DFT results

| Crystal | Space group | Theory | Shear modulus G [GPa] | Young's modulus (Y) [GPa] | Negative ratio of transverse to axial strain | Density [g cm⁻³] | Bulk modulus B [GPa] | Universal anisotropy factor AU |
|---|---|---|---|---|---|---|---|---|
| Ba2SnO2Se2 | I4/mmm, #139 | r2SCAN | 30.5 | 77.2 | 0.27 | 6.13 | 51.3 | 2.7 |
| Sc2AgAl | P4/mmm | r2SCAN | 40.4 | 105 | 0.29 | 4.73 | 84.2 | 2.4 |
| EuFe2P2 | I4/mmm, #139 | r2SCAN | 48.4 | 117 | 0.21 | 6.52 | 64.1 | 0.90 |
| CrNi6Zn | P4/mmm, #123 | r2SCAN | 94.2 | 243 | 0.29 | 8.91 | 195 | 0.78 |
| CaRuAl11 | C2/m, #12 | r2SCAN | 50.1 | 128 | 0.27 | 3.33 | 94.0 | 0.16 |
| Ti2V2Mn | I4/mmm | r2SCAN | 48.6 | 127 | 0.30 | 5.70 | 107 | 0.10 |
| Y2Rh2Zn3 | C2/m, #12 | r2SCAN | 37.8 | 101 | 0.33 | 7.53 | 98.3 | 1.4 |
| Ca5Zn6 | Cmmm | r2SCAN | 14.8 | 39.2 | 0.32 | 3.59 | 35.2 | 1.3 |
| BaCuIn6 | P4/mmm, #123 | r2SCAN | 25.2 | 64.3 | 0.28 | 6.98 | 47.8 | 0.12 |
| MgNi4P3 | P4/mmm, #123 | r2SCAN | 57.3 | 154 | 0.34 | 5.82 | 163 | 0.71 |
| BaRhZnGa | R3m, #160 | r2SCAN | 20.2 | 54.6 | 0.35 | 6.52 | 59.3 | 2.4 |
| TiTaWIr | F-43m, #216 | r2SCAN | 124 | 320 | 0.29 | 15.9 | 255 | 0.18 |
| SrAuF4 | I4/mcm | r2SCAN | 22.5 | 60.9 | 0.35 | 6.30 | 68.6 | 0.22 |
| La6Bi2Te3Se | C2/m | r2SCAN+rVV10 | 30.8 | 78.8 | 0.28 | 7.04 | 59.1 | 2.6 |
| AgZnPdF6 | C2/c | r2SCAN | 15.1 | 41.3 | 0.37 | 5.16 | 44.7 | 1.3 |
| VFePd2 | P4/mmm, #123 | r2SCAN | 89.4 | 229 | 0.28 | 9.46 | 172 | 0.98 |
| Ca3Au4In2Ga2 | P-3m1, #164 | r2SCAN | 23.2 | 62.0 | 0.33 | 8.46 | 59.3 | 0.48 |
| Mg7Pt2Au2 | Imm2, #44 | r2SCAN | 30.1 | 79.8 | 0.33 | 7.93 | 74.5 | 0.98 |
| Pd7Cu2 | C2/m, #12 | r2SCAN | 52.5 | 143 | 0.37 | 11.3 | 179 | 1.7 |
| La2Cu3Al5 | Ibam | r2SCAN | 50.4 | 127 | 0.26 | 5.22 | 86.8 | 0.49 |
| Hf2ZrP | Cmcm, #63 | r2SCAN | 69.0 | 177 | 0.29 | 10.3 | 138 | 0.61 |
| Sc5Ag4Ga | P4/mmm, #123 | r2SCAN | 36.1 | 95.2 | 0.32 | 6.13 | 88.5 | 1.1 |
| KSr2Cd2Sb3 | Pnma, #62 | r2SCAN+rVV10 | 24.1 | 59.0 | 0.22 | 5.31 | 35.2 | 0.17 |
| Ca6MgGa | I4/mmm, #139 | r2SCAN | 15.3 | 37.6 | 0.23 | 1.99 | 23.0 | 1.1 |